Computed values

r²SCAN gives an additional N atom in a-Ta2N (averaged over cells) (remark: not checked against measurements; exchange with the host's own atoms wasn't searched, and may be easier; a learned potential made the glass) a zero-point correction to the activation energy of permeation (from N2 gas) of 0.00 eV and a zero-point correction to the activation energy of diffusion of -0.03 eV.
r²SCAN predicts that an additional O atom in a-Ti37Al27C36 (averaged over cells) (remark: not checked against measurements; a learned potential made the glass) has a zero-point correction to the activation energy of permeation (from triplet O2 gas) of 0.02 eV.